First-principles data

With MACE-MPA-0 (machine-learned potential), we obtain for v_Lu× in tetragonal LuCu₂O₄ in I4₁/a (28-atom host supercell, chemical potentials taken from the elemental phases) a formation energy E_f of 10.94 eV.
Calculations on Va_Co× (7-fold site) in tetragonal V₄Co₅Sb₅ in I-4 (28-atom host supercell, chemical potentials taken from the elemental phases) with SevenNet-0 (machine-learned potential) yield a formation energy E_f of 0.47 eV.
Calculations on a neutral Y-on-Sc antisite (site 2 of 2) in YScN2 in C2/m (32-atom cell, from the pure elements) with DFT (r2SCAN) yield a formation energy E_f of 0.48 eV.
Calculations on Ba_Sr× (next to 2 Ba and 10 Sr) in trigonal Ba₂Sr₇ in P-31m (Sr-rich limit, 27-atom supercell) with PET-OMat-S (machine-learned potential) yield a formation energy E_f of -0.01 eV.
With hybrid DFT (HSE06), we obtain for v_Mn× in trigonal Mn₂GeI₆ in P-31m (27-atom host supercell, chemical potentials taken from the elemental phases) (remark: not the ground state; doubtful: it includes the strain energy of another functional's geometry) a formation energy E_f of 3.72 eV.
Calculations on Sr_Ba× in cubic ordered Ba₀.₇₅Sr₀.₂₅Au in Im-3m (32-atom host supercell, chemical potentials taken from the elemental phases) with OFR2 (remark: doubtful: it includes the strain energy of another functional's geometry) yield a formation energy E_f of 0.13 eV.
Calculations on v_Se× in orthorhombic Zn₇S₅Se₂ in Imm2 (28-atom host supercell, chemical potentials taken from the elemental phases) with hybrid DFT (HSE06) yield a formation energy E_f of 3.92 eV.
Calculations on v_Pd× (next to 2 Cu, 7 Pd and 3 Sn) in monoclinic Pd₄CuSn in C2/m (36-atom host supercell, chemical potentials taken from the elemental phases) with hybrid DFT (HSE06) (remark: doubtful: it includes the strain energy of another functional's geometry) yield a formation energy E_f of 1.25 eV.